First-principles data

Calculations on a SrScCuTe$_{3}$(010) slab [P2$_{1}$/m, no. 11] (slab thickness = 10.5 Å) with MS1 (remark: doubtful: it includes the strain energy of another functional's geometry) yield a surface energy of 0.6 J/m². Calculations on an AuCu$_{2}$Zn(100) slab [I$\bar{4}$m2, no. 119] (slab thickness = 5.6 Å) with GGA-PBEsol yield a surface energy of 1.5 J/m². With WC, we obtain for a Mg$_{2}$In$_{7}$(0001) slab [P$\bar{3}$1m, no. 162] (slab thickness = 21.9 Å) (remark: doubtful: it includes the strain energy of another functional's geometry) a surface energy of 0.6 J/m². Calculations on a Pt$_{2}$CuAl(100) slab [I4/mmm, no. 139] (slab thickness = 9.9 Å) with r2SCAN+SOC yield a surface energy of 2.1 J/m². With GGA-PBEsol, we obtain for a Ca$_{3}$Zn$_{2}$Ge$_{4}$(010) slab [C2/m, no. 12] (slab thickness = 8.4 Å) a surface energy of 0.9 J/m². With HSE, we obtain for the (10-10) surface of ZrAgAl [P-62m] (17.6 Å film) (remark: doubtful: it includes the strain energy of another functional's geometry) a surface energy of 1.9 J/m². Calculations on a Cs$_{3}$CoH$_{6}$(110) slab [Fm$\bar{3}$m, no. 225] (slab thickness = 12.4 Å) with SevenNet-0+D3(BJ) (machine-learned potential) yield a surface energy of 0.2 J/m². With PET-OMat-S (machine-learned potential), we obtain for the (010) surface of Ba2PtAs2 [C2/m] (6.4 Å film) a surface energy of 0.6 J/m². With PET-OMAD-S (machine-learned potential), we obtain for a TaMo$_{3}$(101) slab [P4/nmm, no. 129] (slab thickness = 9.2 Å) a surface energy of 3.5 J/m². Calculations on a PtTe$_{5}$(100) slab [Cmmm, no. 65] (slab thickness = 8.2 Å) with PET-MAD-S 1.6 (machine-learned potential) yield a surface energy of 0.6 J/m². With GGA-PBEsol, we obtain for the (101) surface of V2Pt [I4/mmm] (12.9 Å film) a surface energy of 2.7 J/m². Calculations on a FeCr$_{2}$Se$_{4}$(010) slab [C2/m, no. 12] (slab thickness = 3.6 Å) with MACE-MPA-0 (machine-learned potential) (remark: doubtful) yield a surface energy of 0.3 J/m². Calculations on an AlGaN$_{2}$(11$\bar{2}$0) slab [P3m1, no. 156] (slab thickness = 6.3 Å) with GGA-PBEsol yield a surface energy of 2.1 J/m². Calculations on the (110) surface of Rh3Cu7 [C2/m] (7.0 Å film) with HSE (remark: doubtful: it includes the strain energy of another functional's geometry) yield a surface energy of 1.8 J/m². With GGA-PBEsol, we obtain for a MgNiO$_{3}$(0001) slab [R$\bar{3}$, no. 148] (slab thickness = 18.0 Å) a surface energy of 0.8 J/m². Calculations on a Sc$_{4}$RhPd$_{2}$Ga(10$\bar{1}$0) slab [R$\bar{3}$m, no. 166] (slab thickness = 5.3 Å) with HISS (remark: doubtful: it includes the strain energy of another functional's geometry) yield a surface energy of 1.5 J/m². Calculations on the (001) surface plane of wilkmanite (Ni$_{3}$Se$_{4}$) [C2/m, no. 12] (slab thickness = 15.8 Å) with GGA-PBEsol yield a surface energy of 1.0 J/m². With r²SCAN, we obtain for a CsBeCl$_{3}$(110) slab [C2/m, no. 12] (slab thickness = 20.9 Å) a surface energy of 0.1 J/m². Calculations on a PuMn$_{2}$Si$_{2}$(100) slab [I4/mmm, no. 139] (slab thickness = 7.6 Å) with PBEsol+SOC yield a surface energy of 2.3 J/m². With HISS, we obtain for a Ti$_{4}$N$_{3}$(100) slab [I4/mmm, no. 139] (slab thickness = 10.4 Å) (remark: doubtful: it includes the strain energy of another functional's geometry) a surface energy of 1.7 J/m². Calculations on a Mg$_{2}$CuInS$_{4}$(100) slab [I$\bar{4}$2m, no. 121] (slab thickness = 8.4 Å) with GGA-PBEsol yield a surface energy of 1.1 J/m². Calculations on the (100) surface of Mg3ZnO4 [Imm2] (8.7 Å film) with rigid-ion Morse (force field) yield a surface energy of 1.2 J/m². With r²SCAN, we obtain for a SnGeTe$_{2}$(010) slab [Cm, no. 8] (slab thickness = 10.7 Å) a surface energy of 0.3 J/m². With r²SCAN, we obtain for a hcp Ba(0001) slab (slab thickness = 3.6 Å) a surface energy of 0.4 J/m². Calculations on the (110) surface of RhAuCuZn [F-43m] (4.3 Å film) with HSE (remark: doubtful: it includes the strain energy of another functional's geometry) yield a surface energy of 1.3 J/m². Calculations on the (11-20) surface of Nb3TiC2Ge2 [P3m1] (6.3 Å film) with r2SCAN+SOC (remark: doubtful: it includes the strain energy of another functional's geometry) yield a surface energy of 2.3 J/m². With HSEsol, we obtain for the (010) surface of Pd5Au4Ag2 [P-1] (14.5 Å film) (remark: doubtful: it includes the strain energy of another functional's geometry) a surface energy of 1.5 J/m². Calculations on a EuFCl(100) slab [P4/nmm, no. 129] (slab thickness = 8.0 Å) with GGA-PBEsol yield a surface energy of 0.5 J/m². With optB88-vdW, we obtain for an IrSnTe$_{4}$(010) slab [C2/m, no. 12] (slab thickness = 6.1 Å) (remark: doubtful: it includes the strain energy of another functional's geometry) a surface energy of 0.7 J/m². With HSE, we obtain for a SrAl$_{2}$TiO$_{6}$(001) slab [C2/c, no. 15] (slab thickness = 8.3 Å) (remark: doubtful: it includes the strain energy of another functional's geometry) a surface energy of 1.1 J/m². With GGA-PBEsol, we obtain for the (100) surface of K2CdSbH [P21/m] (7.1 Å film) a surface energy of 0.2 J/m². Calculations on the (100) surface of Ba5Se4Te [Immm] (7.0 Å film) with r²SCAN yield a surface energy of 0.7 J/m².